Compound	Symmetry	Case	Functional	Formation energy [eV]
UBiTe (uranium bismuth telluride)	P4/nmm	neutral Bi on the U site (Bi(U)), 24-atom supercell, referenced to the pure elements	GGA-PBEsol	1.2